DFT results

PBEsol gives AgSn (space group Pmma) (on the lattice of AgAl) an average nearest-neighbor distance of 2.740 Å and an average Sn-site bond length (12 nearest neighbors) of 2.841 Å.

HSE06 predicts that tetragonal CaHN (space group I4mm) has a calculated band-gap energy of 3.41 eV.

HSE12 gives monoclinic S4Se2Sn3 (space group C2/m) a calculated lowest direct bandgap of 2.078 eV.

PBEsol predicts that monoclinic As5B3GaIn (space group Cm) has a V/N of 17.6 Å³ per atom.

PET-OMAD-S (machine-learned potential) gives rhombohedral CsO3RbSn2 (space group R-3m) (-1.6% biaxial strain in the (10-10) plane) a V/N of 23.7 Å³ per atom.

r2SCAN gives ZrVC2 (space group P63/mmc) a density of 6.362 g/cc, an average nearest-neighbor distance of 1.933 Å, an a-axis length of 3.276 Å, a c of 9.332 Å and an average Zr-site bond length (6 nearest neighbors) of 2.427 Å.

TASK predicts that hexagonal HW (space group P6_3/mmc) (-3% biaxial strain in the (0001) plane) has a density of states within about 0.2 eV of the Fermi energy of 0.338 states/eV per atom and a Fermi-surface average of vF of 5.316 10⁵ m/s.

PBEsol gives hexagonal Cu4Ga2ScZr (space group P-6m2) a V/N of 14.8 Å³ per atom.

MACE-MPA-0 (machine-learned potential) gives CdZnIn4O8 (space group R3m) (+1.6% biaxial strain in the (0001) plane, other dimensions held) a strain energy of 6.694 meV per atom and an average in-plane normal stress (+ tensile, − compressive) of 4.657 GPa.

TM predicts that cubic Pt3Ta (space group Pm-3m) has a density of states within about 0.2 eV of the Fermi energy of 1.263 states/eV per atom and a Fermi-surface average of vF of 2.540 10⁵ m/s.

PBEsol gives triclinic ordered Cs0.25Rb0.75HSe (space group P1) (remark: without LO-TO splitting) a highest phonon wavenumber at q = 0 (without LO–TO splitting) of 2281 cm-1.

AM05 predicts that Ba2HfTiRh2P4 (space group C222) has a calculated band-gap energy of 0.00 eV.

MACE-MPA-0 (machine-learned potential) predicts that orthorhombic Nb5Ni (space group Cmmm) has a G_Hill of 42.05 GPa, a VRH-averaged elastic modulus E of 117.2 GPa, a ν (Hill average) of 0.394, an aggregate compressional wave velocity VP of 5.306 km/s, a transverse wave speed cT in a polycrystalline solid of 2.222 km/s and a Debye temperature from elastic constants of 291.0 K.

PBEsol gives rhombohedral BSeTiZr (space group R3m) a K0 of 144 GPa.

PBEsol gives Rh2CdSn3 (space group Fmmm) a density of states within about 0.2 eV of the Fermi energy of 0.600 states/eV per atom, a G_Hill of 36.39 GPa, a VRH-averaged elastic modulus E of 97.74 GPa, a ν (Hill average) of 0.343, an aggregate compressional wave velocity VP of 4.127 km/s and a transverse wave speed cT in a polycrystalline solid of 2.018 km/s.

PBEsol gives trigonal Br6Cs2IrLi (space group P-3m1) (remark: without LO-TO splitting) a highest phonon wavenumber at q = 0 (without LO–TO splitting) of 274 cm-1.